DFT results

RuAl intermetallic (Pm$\bar{3}$m), atomic carbon adsorbed on the (110) surface, (5 4 $\bar{1}$) vicinal without reconstruction, 10.9 Å wide terraces separated by steps running along [1$\bar{1}$1], C–C spacing 10.3 Å parallel to the steps | RPBE on rescaled PBEsol geometries (remark: the same calculation in r2SCAN+rVV10 missed its lab check) | step binding energy (most stable step site vs. most stable terrace site, positive if the step is favored): 0.57 eV | ΔE$_{step}$ per unit step length (C, terrace → step): -54 meV/Å | base-10 logarithm of the occupation of the most favourable step site relative to the most favourable terrace site (dilute Boltzmann approximation, 25 °C): 9.6 | base-10 logarithm of the occupation of the most favourable step site relative to the most favourable terrace site (dilute Boltzmann approximation, 200 °C): 6.1 | base-10 logarithm of the occupation of the most favourable step site relative to the most favourable terrace site (dilute Boltzmann approximation, 400 °C): 4.3